1. Ga₂ZnNiLi₂ in P-3m1: r2SCAN meta-GGA volume per atom 12.8 A^3/atom
2. Sn₂SrP₂ in R-3m: vdW-DF3-opt2 ρ_calc 4.94 g/cm³, density of states at the Fermi energy 0.033 per eV per atom